DFT results

With DFT-HSE06, we obtain for chalcopyrite silver thioaluminate a calculated least direct gap of 3.18 eV. As measured, AgAlS2 (I-42d) has a band gap of 3.13 eV (chalcopyrite). With PBE force theorem, we obtain for Zr2FeAl3 [Pmna] (transition: Néel) a Curie-Weiss temperature by the force theorem of -172 K, a magnon bandwidth by the force theorem of 118 meV and a magnon speed by the force theorem of 32.3 km/s. Calculations on tetragonal spinel MnV2O4 [I41/a] with r²SCAN+U yield a calculated least direct gap of 1.39 eV. With DFT-r2SCAN, we obtain for Ni3SiH [Pm-3m] a volume of 8.8 Å³ per atom. With DFT-r2SCAN, we obtain for MnNiAs [P63mc] a volume of 14.2 Å³ per atom. With DFT-r2SCAN, we obtain for YNi4Ga [Cmmm] a volume of 13.8 Å³ per atom. With DFT-r2SCAN, we obtain for Na2MgC4 [C2/m] a volume of 19.0 Å³ per atom. Calculations on AcThO2N [P3m1] with DFT-r2SCAN yield a density of 9.74 g/cm³, an energy above competing phases of 49 meV/atom and a cohesive energy of 7.01 eV/atom. Calculations on YCo2Si5 [P4mm] with DFT-r2SCAN yield a volume of 14.3 Å³ per atom. Calculations on HfMnNi2Be2 [Cmmm] with DFT-r2SCAN yield a net moment of 0.51 μB per atom. With DFT-r2SCAN, we obtain for KNbSe2 [P63/mmc] a mass that the first step gives off as Se of 18.2 %. Calculations on CsCdAuS2 [Cmme] with HSEsol yield an energy of formation of -0.82 eV per atom. Calculations on BaSi3P2S4 [C2] with r²SCAN+rVV10 yield a density of 3.01 g/cm³, an energy above competing phases of 38 meV/atom and a cohesive energy of 4.54 eV/atom. With DFT-r2SCAN, we obtain for CsGeF3 [R3m] a volume of 21.3 Å³ per atom. With r²SCAN+D4, we obtain for AsSeS [P21/c] a net moment of 0.00 μB per atom. Calculations on RbBiTe2 [R-3m] with DFT-PBE yield a net moment of 0.00 μB per atom. With DFT-HSE06, we obtain for LaBiTe3 [R3m] a calculated band gap of 1.28 eV. With DFT-r2SCAN, we obtain for LiCoS2 [P-3m1] a volume of 14.2 Å³ per atom. With DFT-PBE, we obtain for Y3Sn [P63/mmc] a largest atomic moment of 0.24 μB, a magnetisation of 0.12 T, a size of the spin polarisation at Fermi level of 12 % and a lead of parallel spins over the best other order of 0.0 meV per magnetic atom. With r²SCAN+rVV10, we obtain for (ClO2)ClO4 [P1] a calculated least direct gap of 1.93 eV. With DFT-PBE, we obtain for NbSiO4 [I41/amd] a net moment of 0.00 μB per atom. Calculations on CuMnO3 [P-1] with r²SCAN+U yield a volume of 9.7 Å³ per atom. With DFT-HSE06, we obtain for potassium tetrafluoroferrate(III) (KFeF4) [Cmcm] an energy of formation of -2.83 eV per atom. Calculations on silicon(II) bromide (SiBr2) [P-1] with r²SCAN+D4 yield a density of 3.21 g/cm³ and an energy above competing phases of 84 meV/atom. With DFT-r2SCAN, we obtain for Sr2CdAs2 [Cmc21] a net moment of 0.00 μB per atom. With DFT-r2SCAN, we obtain for Na5AgAs2 [Pmmn] a net moment of 0.00 μB per atom. With DFT-r2SCAN, we obtain for LiCuFe2S4 [Pmn21] a density of 3.42 g/cm³ and a cohesive energy of 4.07 eV/atom. With DFT-r2SCAN, we obtain for Sr4Cu3MnO9 [Pm-3n] a largest atomic moment of 2.71 μB, a magnetisation of 0.00 T and a lead of parallel spins over the best other order of -118 meV per magnetic atom. Calculations on Na2Fe3O5 [P1] with r²SCAN+U yield a density of 4.67 g/cm³ and an energy above competing phases of 16 meV/atom. With r²SCAN+rVV10, we obtain for LiCuCl2 [C2/m] a volume of 18.6 Å³ per atom. With DFT-r2SCAN, we obtain for RbMgIBr2 [P4/mbm] a net moment of 0.00 μB per atom. Calculations on LuHf2TaO8 [Cmc21] with DFT-PBEsol yield a density of 10.21 g/cm³.